{"formula": "Cs2GeF2Br2Cl2", "sg": "Fmmm", "xc": "hybrid DFT (HSE06)", "mean nearest-neighbour distance of Br [Å]": 2.477}
{"formula": "Cs2Fe2I5Br", "sg": "Cm", "xc": "DFT-PBEsol", "mean nearest-neighbour distance of Br [Å]": 2.430, "mean nearest-neighbour distance of I [Å]": 2.589}
{"formula": "KBr2", "sg": "C2/m", "xc": "DFT-PBEsol", "mean nearest-neighbour distance of Br [Å]": 2.743}
{"formula": "TaCs2Br3ClI2", "sg": "Fmm2", "xc": "DFT (r2SCAN)", "mean nearest-neighbour distance of Br [Å]": 2.574}
{"formula": "AuAgCs2Br2Cl4", "sg": "Fmmm", "xc": "DFT (r2SCAN)", "mean nearest-neighbour distance of Br [Å]": 2.494}
{"formula": "CeCs2IBr5", "sg": "Cm", "xc": "DFT (r2SCAN)", "mean nearest-neighbour distance of Br [Å]": 2.784, "mean nearest-neighbour distance of I [Å]": 3.029}
{"formula": "TaCs2BrCl3I2", "sg": "Fmm2", "xc": "DFT (r2SCAN)", "mean nearest-neighbour distance of Br [Å]": 2.589}
{"formula": "WRb2ClI3Br2", "sg": "Cm", "xc": "DFT (r2SCAN)", "mean nearest-neighbour distance of Br [Å]": 2.531, "mean nearest-neighbour distance of I [Å]": 2.766}